revTPSS run on Mg4SO3 (No. 221) (remark: doubtful: the cell and its end members may not have kept one structure) finished: energy of mixing from MgO and MgS in the Fm-3m structure = 339.6 meV/atom